## InGaS3 [Cc]
GGA-PBEsol results
E_onset (α = 10 μm⁻¹): 2.907 eV
589 nm reflectivity: 24.04 %
RI at 589 nm: 2.917
589 nm extinction coefficient: 0.129
RI at 193 nm: 2.267
193 nm extinction coefficient: 1.936

## ordered Cd0.5Zn0.5Se0.75Te0.25 [#5]
HSE06 results
theoretical largest spacing between adjacent energy levels near the Fermi level: 1.769 eV
theoretical energy gap between occupied and unoccupied states: 1.769 eV

## ZrTi2Sn2Se10 [#12]
LDA results
remark: doubtful: it includes the strain energy of another functional's geometry
heat of formation: -0.82 eV per atom

## (110)-oriented TaFe4Al3 surface [#123], d_slab = 4.1 Å
r²SCAN results
mean nearest-neighbor separation: 2.562 Å
film thickness (nucleus to nucleus): 3.014 Å
shortest interatomic distance d_min: 2.497 Å